Calculated properties

Q: What does r2SCAN on PBEsol geometries give for randomly placed Ir atoms on Ru sites in Ru (P63/mmc) (25.0 per 100 lattice sites)?
A: The g(EF), electronic density of states per atom at the Fermi level is 0.69 states/(eV atom).

Q: What does PBEsol give for a random distribution of Ta on the Cu sublattice of copper (No. 225) (defect-to-lattice-site ratio 2.9:100)?
A: The g(EF), electronic density of states per atom at the Fermi level is 0.34 states/(eV atom).

Q: What does r2SCAN on PBEsol geometries give for a random distribution of In on the Ru sublattice of ruthenium aluminide (No. 221) (concentration 6% on the ruthenium sublattice, 2.8 per 100 sites overall)?
A: The g(EF), electronic density of states per atom at the Fermi level is 0.67 states/(eV atom).

Q: What does PBEsol + non-self-consistent spin-orbit coupling on rescaled r2SCAN geometries give for a free-standing [2-1-10] nanowire (d = 0.95 nm) of IrAl3 (No. 194) (Al15Ir5 per period, 20 atoms in total)?
A: The g(EF), electronic density of states per atom at the Fermi level is 0.405 states/(eV atom).

Task: estimate the PBEsol + non-self-consistent spin-orbit coupling on rescaled r2SCAN geometries result for a free-standing [10-10] nanowire (d = 0.44 nm) of Al3Pd2 (No. 164) (Al4Pd3 per period, 7 atoms in total) (remark: partly reconstructed from the ideal cut; run without spin, though it may be magnetic).
Answer: g(EF), electronic density of states per atom at the Fermi level 0.550 states/(eV atom)

Task: estimate the r2SCAN result for a free-standing [100] nanowire (d = 1.34 nm) of Al3Os2 (No. 139) (Al19Os13 per period, 32 atoms in total) (remark: magnetic here, unlike the bulk, perhaps spuriously; functionals differ widely on its moments; its moments gain little, and may vanish with more k-points).
Answer: g(EF), electronic density of states per atom at the Fermi level 0.392 states/(eV atom)

Task: estimate the r2SCAN on PBEsol geometries result for a-Rh35Ta65 (liquid-quenched) (remark: a learned potential made the glass).
Answer: total DOS per atom at the Fermi energy 0.78 states/(eV atom)

Task: estimate the r2SCAN result for a free-standing [001] nanowire (d = 1.06 nm) of titanium monosilicide (No. 62) (Ti15Si15 per period, 30 atoms in total) (remark: magnetic here, unlike the bulk, perhaps spuriously; another spin state competes).
Answer: g(EF), electronic density of states per atom at the Fermi level 0.517 states/(eV atom)

Task: estimate the r2SCAN on PBEsol geometries result for site-exchange disorder in scandium monosilicide (No. 63) (long-range order parameter S = 0.75, with 1 fully ordered and 0 fully disordered) (remark: the lattice partly rebuilt itself on relaxing; a cell changed shape, which a film might not allow; not fully relaxed).
Answer: g(EF), electronic density of states per atom at the Fermi level 0.58 states/(eV atom) and E − E_perfect per atom 0.301 eV/atom

Q: What does LDA on PBEsol geometries give for randomly placed Cl atoms on Co sites in CoSi2 (Fm-3m) (5.8 per 100 lattice sites, or 17% of the Co sites) (remark: many defects may have changed form on relaxing; not fully relaxed)?
A: The g(EF), electronic density of states per atom at the Fermi level is 0.23 states/(eV atom).